We ran r²SCAN on the RhTa₃(310) surface (Pm3̄n) and found that its work function is 4.20 eV.